First-principles data

β-Si3N4, C–Ge complex (C_N–Ge_Si), charge 0, spin 1/2, on the N site with 3 Si at a mean 1.73 Å, about Cs symmetry, nucleus: N with 3 Si at 1.74 to 1.75 Å, 2.84 Å from the atom with the most spin, mean of 2 alike
functional: DD-PBE0 on HSE06 geometries
isotropic part of the nitrogen-14 hyperfine tensor: 7.49 MHz
b(¹⁴N) in A∥ = a + 2b: 3.50 MHz
quadrupolar coupling constant CQ for nitrogen-14: -1.95 MHz
Voronoi atomic spin population ρ: 0.062 electrons